Computed values

[OFR2] orthorhombic Sc4Se3O4 in No. 38 (remark: doubtful: the k-mesh, or the interpolation on it, may be too coarse): calculated smallest direct gap = 0.581 eV
[r²SCAN] tetragonal Zn2ScY in No. 123: resistivity at 300 K = 36.8 μΩ cm
[GGA-PBEsol] cubic MnSrCs2Br6 in No. 225 (remark: without LO-TO splitting): highest zone-center phonon frequency = 176 cm⁻¹
[MACE-MPA-0 (machine-learned potential)] InAlPAs in P3m1: formation energy = -0.36 eV per atom
[vdW-DF-cx] orthorhombic ordered Sn0.375Si0.125Ge0.5 in No. 38: density of states within about 0.2 eV of the Fermi level = 0.088 states/eV per atom
[GGA-PBEsol] orthorhombic Al2CuTi in No. 44, keeping the CoCuAl2 lattice: density of states within about 0.2 eV of the Fermi level = 0.796 states/eV per atom, mean Fermi velocity = 3.532 10⁵ m/s, Drude plasma energy (mean over directions) = 5.055 eV, resistivity times mean free path, ρλ (mean over directions) = 7.744 10⁻¹⁶ Ω m²
[PET-MAD-S 1.6 (machine-learned potential)] Ca3In2Ge in Cmmm: bulk modulus = 39 GPa
[GGA-PBEsol] palmierite-type strontium orthovanadate, -3.6% (0001) biaxial strain: energy relative to the unstrained cell = 16.22 meV/atom, mean in-plane stress, positive in tension = -5.578 GPa
[vdW-DF-cx] BaPt3 in R-3m (remark: doubtful): mean Fermi velocity = 5.428 10⁵ m/s
[GGA-PBEsol] rhombohedral ordered InAs0.2Sb0.8 in No. 160 (remark: without LO-TO splitting): highest zone-center phonon frequency = 203 cm⁻¹
[GGA-PBEsol] HfNi4Pt in F-43m: bulk modulus = 233 GPa
[HSE06+D3(BJ)] 1T-vanadium diselenide, [0001] axis strained uniaxially by -2%: volume = 18.7 Å³ per atom
[SCAN] Ag2Au in I4/mmm, +3% biaxial strain in the (001) plane: density of states within about 0.2 eV of the Fermi level = 0.255 states/eV per atom, mean Fermi velocity = 12.39 10⁵ m/s, mean in-plane stress, positive in tension = 1.574 GPa
[TASK] tetragonal Zn2Hg2Se3Te in No. 115: calculated smallest direct gap = 0.716 eV
[LDA] tetragonal ordered Al0.5In0.5N in No. 115: energy of mixing from AlN and InN in the F-43m structure = 52.64 meV/atom
[GGA-PBEsol] monoclinic ordered Hf0.25Zr0.75B in No. 8: longitudinal speed of sound in a polycrystal = 6.792 km/s, transverse speed of sound in a polycrystal = 4.157 km/s, elastic Debye temperature = 580.3 K